Computed values

Formula  Symmetry  System  Method  Remark  Result
(14-50)-oriented rhombohedral InY3O6 surface  R-3  O-terminated, with YO beneath, from the bulk band edges  HSE06  -  electron affinity 0.67 eV
tetragonal MgAg2GeO4  I-4  germanium vacancy defect (VGe)  r2SCAN with HSE06 band edges  further charges may be stable  number of unpaired electrons per defect of charge +2 0.00; number of unpaired electrons per defect of charge +1 1; number of unpaired electrons per defect of charge 0 2; number of unpaired electrons per defect of charge -1 3
tetragonal In2CdGeAs4  I-42m  indium vacancy defect (VIn), under the most favorable growth conditions for the defect  r2SCAN+rVV10 with HSE06 band edges  further charges may be stable  defect formation energy at the valence band maximum (q = +1) 1.85 eV; defect formation energy at the valence band maximum (q = 0) 2.31 eV; defect formation energy at the valence band maximum (q = -3) 3.72 eV
GaN  P63mc  Fe migration by the interstitial mechanism, wurtzite, charge +1, unpaired electrons: 3  HSE06  -  ΔE_m for migration in the (0 0 1) plane 0.96 eV